Calculated properties

Within r2SCAN+rVV10, monoclinic Na3NdPm2Te6 (C2/m) is found to have a distance to the next valence band of 0.00 eV.

monoclinic CsH5I2O6F4 (P21/c) was studied in HSE06 hybrid DFT, where its theoretical band gap equals 5.44 eV.

monoclinic Sr2LaMoO6 (C2/m) was studied in r2SCAN+U, where its bulk over shear modulus equals 3.05, its longitudinal sound speed equals 5.75 km/s, its transverse sound speed equals 2.75 km/s, its mean sound speed equals 3.09 km/s, its Debye temperature equals 373 K and its minimum lattice thermal conductivity equals 1.0 W/(m K).

rhombohedral Na4Cr3VO8 (R-3m) was studied in r2SCAN+U, where its energy above hull equals 5 meV/atom and its density equals 4.32 g/cm³.

Within r2SCAN+rVV10, orthorhombic Na3I2Br (Immm) is found to have a mean Bader charge (Na) of 0.87 e, a mean Bader charge (I) of -0.86 e and a mean Bader charge (Br) of -0.89 e.

La2ScRh4As3 (P-4m2) was studied in r2SCAN meta-GGA, where its states at the Fermi level per eV per atom of its element (La 5d) equals 0.72, its states at the Fermi level per eV per atom of its element (La 4f) equals 0.093, its states at the Fermi level per eV per atom of its element (Sc 3d) equals 0.71, its states at the Fermi level per eV per atom of its element (Rh 4d) equals 0.55, its states at the Fermi level per eV per atom of its element (As 4s) equals 0.019 and its states at the Fermi level per eV per atom of its element (As 4p) equals 0.30.

Within r2SCAN meta-GGA, orthorhombic VW (Imma) is found to have an interband ε2 (0.5 eV) of 81, an interband ε2 (0.75 eV) of 51, an interband ε2 (1 eV) of 36, an interband ε2 (1.25 eV) of 30, an interband ε2 (1.5 eV) of 28 and an interband ε2 (2 eV) of 24.

Within r2SCAN meta-GGA, rhombohedral La3YZr4O14 (R-3m) is found to have an electron mass (in the ab plane) of 0.97 m_e and an electron mass (along c) of 1.2 m_e.